With PBE, we obtain for RuPtNi₂Si₄ [Pm, #6] ((2+2) SL) an average nearest-neighbor distance around Pt (CN = 10) of 2.615 Å and an average nearest-neighbor distance around Ru (CN = 10) of 2.594 Å.